Simulation summary

We ran the study of a defect (r2SCAN, against HSE06's band edges) on N_O in SrPbAlTaO6 (F-43m) and found that its defect formation energy at mid-gap under the most favorable growth conditions is 2.69 eV. When Ti2AgHg (P4/nmm) is calculated with r²SCAN, the heat of formation is -0.01 eV atom⁻¹. We ran r²SCAN on the (001) surface plane of SrCa3Lu8O16 (Pm) and found that its E_surf is 1.07 J m⁻². When the (001) surface plane of FeCoSi (Pnma) is calculated with r²SCAN, the E_surf is 1.89 J m⁻². We ran HSE06 on KBa4Sr3Bi3Te3 (P21/m) and found that its calculated lowest direct bandgap is 1.13 eV and its calculated band gap with SOC is 0.71 eV. When La11Cr4ThN20 (P422) is calculated with r²SCAN, the B0 is 143 GPa. When the (100) surface plane of SrHf2(CN2)5 (Pmmm) is calculated with r²SCAN, the E_surf is 0.40 J m⁻². We ran r²SCAN on the (101) surface plane of Li4Ca2Cu6As4S13 (I-42m) (remark: may be polar) and found that its E_surf is 0.43 J m⁻². When Li3Mg22TiGe13 (R3) is calculated with r²SCAN, the modulus of elasticity in shear is 41 GPa and the modulus of elasticity in tension is 97 GPa. We ran r²SCAN on V4Mo3Tc (I4/mmm) and found that its magnetic moment is 0.00 Bohr magnetons per atom. We ran r²SCAN on FeCoBe4 (F-43m) and found that its heat of formation is -0.23 eV atom⁻¹. We ran r2SCAN+rVV10 on ordered GeTe0.8S0.2 (Imm2) and found that its magnetic moment is 0.00 Bohr magnetons per atom. We ran r²SCAN on AgSbTeO6 (P-31c) and found that its B0 is 84 GPa. When the (10-11) surface plane of CaLa2Cu6 (P6/mmm) is calculated with r²SCAN, the work function is 2.91 eV. When KLaPd2 (Pmmn) is calculated with r²SCAN, the average volume per atom is 28.2 Å³/atom. When ordered As2Se1.5S1.5 (Cm) is calculated with r2SCAN+rVV10, the modulus of elasticity in shear is 18 GPa and the modulus of elasticity in tension is 44 GPa.